Relaxed structures from a DFT study of the reaction Nb(CH3)3Cl2* → Nb(CH2)(CH3)2Cl2* + H* on Si-terminated NbSi2(10-12) precovered with 9.8 H per nm²

They can include metastable forms and reference structures, such as a clean host or a free molecule. Learned potentials proposed many of the starting structures, and made any amorphous part.

A slab (H15Nb27Si60), relaxed in rev-vdW-DF2 with the first 45 atoms held:
102
Lattice="14.3393 0 0 -4.658 10.7008 0 0 0 25" pbc="T T F"
Si 10.837 1.617 6
Si 6.56 2.243 6.037
Si -0.275 5.184 6
Si 9.787 5.81 6.037
Si 2.952 8.751 6
Si -1.325 9.377 6.037
Si 13.782 0.504 6.487
Si 2.67 4.071 6.487
Si 5.897 7.638 6.487
Nb 8.364 0.541 6.881
Si 4.105 1.081 6.863
Nb 11.592 4.108 6.881
Si 7.332 4.648 6.863
Nb 0.479 7.674 6.881
Si 10.559 8.215 6.863
Nb 0.284 2.986 7.313
Nb 3.511 6.553 7.313
Nb 6.738 10.12 7.313
Nb 1.702 0.082 7.744
Nb 4.929 3.648 7.744
Nb 8.156 7.215 7.744
Si 9.119 3.031 7.763
Si -1.993 6.598 7.763
Si 1.234 10.165 7.763
Si 12.238 1.901 8.138
Si 1.126 5.468 8.138
Si 4.353 9.035 8.138
Si 6.803 2.023 8.588
Si 2.526 2.649 8.626
Si 10.03 5.59 8.588
Si 5.753 6.216 8.626
Si -1.082 9.157 8.588
Si 8.981 9.783 8.626
Si 9.748 0.911 9.076
Si -1.364 4.478 9.076
Si 1.863 8.045 9.076
Nb 4.331 0.947 9.47
Si 0.071 1.487 9.451
Nb 7.558 4.514 9.47
Si 3.298 5.054 9.451
Nb 10.785 8.081 9.47
Si 6.525 8.621 9.451
Nb 10.589 3.393 9.901
Nb -0.523 6.96 9.901
Nb 2.704 10.526 9.901
Nb 11.996 0.497 10.313
Si 5.095 3.457 10.305
Nb 0.898 4.046 10.324
Si 8.317 7.002 10.328
Nb 4.112 7.616 10.31
Si -2.82 10.566 10.312
Si 8.206 2.29 10.696
Si 11.436 5.84 10.695
Si 0.349 9.393 10.698
Si 9.244 9.612 11.136
Si 12.86 3.069 11.225
Si 6.026 6.037 11.163
Si 1.714 6.611 11.19
Si 4.956 10.191 11.186
Si 2.695 2.398 11.281
Si -2.091 8.398 11.628
Si 5.724 1.35 11.66
Si 8.928 4.912 11.709
Nb 3.593 4.964 12.008
Nb 0.269 1.351 12.11
Si 10.355 1.924 12.086
Nb 6.792 8.516 12.085
Si 2.584 8.998 12.099
Si -0.71 5.395 12.209
Nb 3.421 0.133 12.429
Nb 6.519 3.812 12.416
Nb 9.773 7.436 12.465
Nb 11.154 4.416 12.823
Si 12.074 0.331 12.912
Nb 7.961 0.853 12.871
Si 1.251 4.124 12.924
Si 4.386 7.51 12.894
Nb 0.145 7.966 12.959
Si 4.138 2.658 13.228
Si 7.412 6.158 13.222
H 8.428 8.622 13.219
Si -3.583 9.76 13.197
H 5.089 4.836 13.286
Si 1.028 10.329 13.502
H 0.877 2.686 13.568
Si 8.877 3.296 13.609
Si -2.293 6.755 13.554
H 0.287 0.349 13.814
Si 12.588 2.467 13.822
Si 2.308 6.442 13.824
Si 5.148 9.807 13.788
H -2.182 10.114 13.983
H 4.319 0.504 14.07
H 9.148 0.595 14.301
H 0.765 6.783 14.284
H -1.21 7.63 14.397
H 6.696 0.442 14.458
H 0.801 9.018 14.483
H 3.847 2.75 14.704
H 13.197 2.295 15.201
H 5.401 9.484 15.235
H 2.629 6.193 15.274
